Ba2AgC (space group No. 12); DFT-r2SCAN; ΔHf -0.14 eV/atom
Ta2MoC2 (space group No. 123); DFT-r2SCAN; ΔHf -0.58 eV/atom
La2V2Ge3 (space group No. 46); DFT-r2SCAN; ΔHf -0.47 eV/atom
CsAgF4 (space group I4/mcm); DFT-r2SCAN; ΔHf -1.92 eV/atom
Ti3Mn5Al (space group C2/m); DFT-r2SCAN; ΔHf -0.17 eV/atom
Fe2Be15Al2 (space group No. 166); DFT-r2SCAN; ΔHf -0.12 eV/atom
Bi3InTe6 (space group No. 164); r²SCAN+rVV10; ΔHf -0.21 eV/atom
NiPt2CuGe4 (space group No. 10); r²SCAN+rVV10; ΔHf -0.29 eV/atom
SrCdInSb2 (space group No. 166); r²SCAN+rVV10; ΔHf -0.62 eV/atom
GeN (space group No. 194); DFT-r2SCAN; ΔHf 0.07 eV/atom
CoFe3In3HfO12 (space group No. 186); r²SCAN+U; ΔHf -2.04 eV/atom
SnSi5 (space group No. 11); DFT-r2SCAN; ΔHf 0.05 eV/atom
Ti15Mn8Co8Ga (space group No. 107); DFT-r2SCAN; ΔHf -0.28 eV/atom
Ba3LaCuAs4 (space group No. 7); DFT-r2SCAN; ΔHf -1.24 eV/atom
HgGaTeSeI (space group Cm); r²SCAN+rVV10; ΔHf -0.41 eV/atom
Ba3IrO5 (space group No. 12); DFT-r2SCAN; ΔHf -2.11 eV/atom
Ni2InSb3 (space group No. 6); r²SCAN+rVV10; ΔHf -0.18 eV/atom
NiMnTi2N4 (space group No. 11); DFT-r2SCAN; ΔHf -1.07 eV/atom
CrFePtCu (space group No. 2); DFT-r2SCAN; ΔHf -0.11 eV/atom
LaBiSnS5 (space group Pmc21); r²SCAN+rVV10; ΔHf -1.12 eV/atom
Ca3Al2As4 (space group C2/c); r²SCAN+rVV10; ΔHf -1.15 eV/atom
La2Yb2Te5 (space group No. 62); r²SCAN+rVV10; ΔHf -1.80 eV/atom
SrCa5Mn2As2F10 (space group No. 166); r²SCAN+U; ΔHf -3.32 eV/atom
tetragonal Mo5Si3 (space group No. 140); DFT-r2SCAN; ΔHf -0.40 eV/atom [observed: formation enthalpy = -285 kJ/mol (298 K)]